rhombohedral InMg$_{3}$Y$_{4}$ (#166) by r²SCAN => 4d orbital population per Y atom (occupied states) 2.3, centre of gravity of the occupied Y 4d states with respect to the Fermi energy -1.21 eV, 5s orbital population per In atom (occupied states) 1.2, centre of gravity of the occupied In 5s states with respect to the Fermi energy -5.71 eV, 5p orbital population per In atom (occupied states) 2.9, centre of gravity of the occupied In 5p states with respect to the Fermi energy -1.79 eV
cubic RhRuMgPu (#216) by r²SCAN => 6d orbital population per Pu atom (occupied states) 2.9, centre of gravity of the occupied Pu 6d states with respect to the Fermi energy -3.12 eV, 5f orbital population per Pu atom (occupied states) 5.2, centre of gravity of the occupied Pu 5f states with respect to the Fermi energy -1.57 eV, 4d orbital population per Ru atom (occupied states) 7.5, centre of gravity of the occupied Ru 4d states with respect to the Fermi energy -2.17 eV
CsNaTiTe3 (C2/c) by r2SCAN+rVV10 => 5p orbital population per Te atom (occupied states) 4.8, centroid of the occupied Te 5p PDOS (E$_{VBM}$ = 0) -2.03 eV
monoclinic PaTlRb$_{2}$Te$_{4}$ (#10) by r2SCAN+rVV10 => 5f orbital population per Pa atom (occupied states) 1.7, centroid of the occupied Pa 5f PDOS (E$_{VBM}$ = 0) -1.15 eV, 5s orbital population per Te atom (occupied states) 1.7, centroid of the occupied Te 5s PDOS (E$_{VBM}$ = 0) -10.32 eV, 5p orbital population per Te atom (occupied states) 4.5, centroid of the occupied Te 5p PDOS (E$_{VBM}$ = 0) -1.84 eV
AgCu2PdCl8 (P2/m) by r2SCAN+U+rVV10 => 4d orbital population per Ag atom (occupied states) 9.5, centroid of the occupied Ag 4d PDOS (E$_{VBM}$ = 0) -3.77 eV, 3d orbital population per Cu atom (occupied states) 9.4, centroid of the occupied Cu 3d PDOS (E$_{VBM}$ = 0) -3.89 eV, 4d orbital population per Pd atom (occupied states) 8.7, centroid of the occupied Pd 4d PDOS (E$_{VBM}$ = 0) -2.02 eV
orthorhombic GaInLa$_{2}$Se$_{5}$ (#36) by r2SCAN+rVV10 => 4s orbital population per Ga atom (occupied states) 1.0, centroid of the occupied Ga 4s PDOS (E$_{VBM}$ = 0) -7.84 eV, 4p orbital population per Ga atom (occupied states) 1.7, 4p orbital population per Se atom (occupied states) 4.5, centroid of the occupied Se 4p PDOS (E$_{VBM}$ = 0) -2.78 eV
tetragonal Ga$_{12}$AuY$_{3}$ (#123) by r²SCAN => 4d orbital population per Y atom (occupied states) 2.4, centre of gravity of the occupied Y 4d states with respect to the Fermi energy -2.64 eV, 5d orbital population per Au atom (occupied states) 9.5, centre of gravity of the occupied Au 5d states with respect to the Fermi energy -5.30 eV, 4s orbital population per Ga atom (occupied states) 1.1, centre of gravity of the occupied Ga 4s states with respect to the Fermi energy -6.00 eV
CaSnSeS (Pmm2) by r2SCAN+rVV10 => 5s orbital population per Sn atom (occupied states) 1.9, centroid of the occupied Sn 5s PDOS (E$_{VBM}$ = 0) -6.45 eV, 5p orbital population per Sn atom (occupied states) 1.8, 4p orbital population per Se atom (occupied states) 5.1, centroid of the occupied Se 4p PDOS (E$_{VBM}$ = 0) -3.77 eV, 3p orbital population per S atom (occupied states) 4.9
La2Cu4SnGe3 (P-4m2) by r²SCAN => 4p orbital population per Ge atom (occupied states) 3.2, centre of gravity of the occupied Ge 4p states with respect to the Fermi energy -2.89 eV
tetragonal CdPd$_{6}$Ce (#123) by r²SCAN => 4d orbital population per Cd atom (occupied states) 10, centre of gravity of the occupied Cd 4d states with respect to the Fermi energy -8.75 eV
orthorhombic InPd$_{2}$Sc$_{6}$ (#71) by r²SCAN => 5p orbital population per In atom (occupied states) 3.0, centre of gravity of the occupied In 5p states with respect to the Fermi energy -2.04 eV
orthorhombic Zn$_{2}$Au$_{2}$Y$_{3}$Si$_{4}$ (#71) by r²SCAN => 4d orbital population per Y atom (occupied states) 2.3, centre of gravity of the occupied Y 4d states with respect to the Fermi energy -2.48 eV, 5d orbital population per Au atom (occupied states) 9.6, centre of gravity of the occupied Au 5d states with respect to the Fermi energy -5.73 eV, 3d orbital population per Zn atom (occupied states) 9.9, centre of gravity of the occupied Zn 3d states with respect to the Fermi energy -7.97 eV
tetragonal Zn$_{4}$AuPd$_{3}$Sr$_{2}$ (#115) by r²SCAN => 4d orbital population per Pd atom (occupied states) 9.7, centre of gravity of the occupied Pd 4d states with respect to the Fermi energy -3.02 eV, 5d orbital population per Au atom (occupied states) 9.8, centre of gravity of the occupied Au 5d states with respect to the Fermi energy -4.93 eV, 3d orbital population per Zn atom (occupied states) 10, centre of gravity of the occupied Zn 3d states with respect to the Fermi energy -7.39 eV
tetragonal Cu$_{3}$CaBa$_{2}$O$_{6}$ (#123) by r2SCAN+U => 5p orbital population per Ba atom (occupied states) 5.9, centre of gravity of the occupied Ba 5p states with respect to the Fermi energy -11.01 eV, 3d orbital population per Cu atom (occupied states) 9.3, centre of gravity of the occupied Cu 3d states with respect to the Fermi energy -3.41 eV, 2p orbital population per O atom (occupied states) 5.2, centre of gravity of the occupied O 2p states with respect to the Fermi energy -2.25 eV
orthorhombic H$_{3}$O$_{5}$BeP (#33) by r²SCAN => 1s orbital population per H atom (occupied states) 0.4, centroid of the occupied H 1s PDOS (E$_{VBM}$ = 0) -8.17 eV, 3p orbital population per P atom (occupied states) 1.1, centroid of the occupied P 3p PDOS (E$_{VBM}$ = 0) -5.13 eV, 2p orbital population per O atom (occupied states) 5.0, centroid of the occupied O 2p PDOS (E$_{VBM}$ = 0) -3.31 eV
triclinic FeTi$_{3}$Sn$_{2}$P$_{6}$O$_{24}$ (#1) by r2SCAN+U => 5p orbital population per Sn atom (occupied states) 0.9, centroid of the occupied Sn 5p PDOS (E$_{VBM}$ = 0) -4.84 eV, 3p orbital population per P atom (occupied states) 1.0, centroid of the occupied P 3p PDOS (E$_{VBM}$ = 0) -7.30 eV, 2p orbital population per O atom (occupied states) 5.0, centroid of the occupied O 2p PDOS (E$_{VBM}$ = 0) -5.08 eV
Sc5HfGa6 (Immm) by r²SCAN => 4p orbital population per Ga atom (occupied states) 2.3, centre of gravity of the occupied Ga 4p states with respect to the Fermi energy -2.98 eV
Ba2Mg2As2O (C2/m) by r²SCAN => 2p orbital population per O atom (occupied states) 5.4, centroid of the occupied O 2p PDOS (E$_{VBM}$ = 0) -3.22 eV
orthorhombic AuAg$_{6}$Ge (#38) by r²SCAN => 4p orbital population per Ge atom (occupied states) 3.2, centre of gravity of the occupied Ge 4p states with respect to the Fermi energy -3.50 eV
In3Ga8Sn3 (Immm) by r²SCAN => 4p orbital population per Ga atom (occupied states) 2.0, centre of gravity of the occupied Ga 4p states with respect to the Fermi energy -4.04 eV, 5s orbital population per Sn atom (occupied states) 1.5, centre of gravity of the occupied Sn 5s states with respect to the Fermi energy -6.54 eV, 5p orbital population per Sn atom (occupied states) 2.3, centre of gravity of the occupied Sn 5p states with respect to the Fermi energy -3.37 eV
orthorhombic Ti$_{2}$CBi (#59) by r2SCAN+rVV10 => 6p orbital population per Bi atom (occupied states) 3.5, centre of gravity of the occupied Bi 6p states with respect to the Fermi energy -2.82 eV
monoclinic VRb$_{2}$Se$_{5}$ (#5) by r2SCAN+rVV10 => 4p orbital population per Rb atom (occupied states) 6.0, centroid of the occupied Rb 4p PDOS (E$_{VBM}$ = 0) -10.73 eV, 3d orbital population per V atom (occupied states) 3.7, centroid of the occupied V 3d PDOS (E$_{VBM}$ = 0) -1.96 eV, 4p orbital population per Se atom (occupied states) 4.5, centroid of the occupied Se 4p PDOS (E$_{VBM}$ = 0) -2.35 eV
La2NbIr4Si3 (P-4m2) by r²SCAN => 5d orbital population per La atom (occupied states) 2.2, centre of gravity of the occupied La 5d states with respect to the Fermi energy -2.79 eV, 4f orbital population per La atom (occupied states) 0.2, centre of gravity of the occupied La 4f states with respect to the Fermi energy -2.17 eV, 4d orbital population per Nb atom (occupied states) 4.2, centre of gravity of the occupied Nb 4d states with respect to the Fermi energy -2.87 eV
Ba6GaBr5 (C2/m) by r2SCAN+rVV10 => 4p orbital population per Br atom (occupied states) 5.7, centre of gravity of the occupied Br 4p states with respect to the Fermi energy -6.16 eV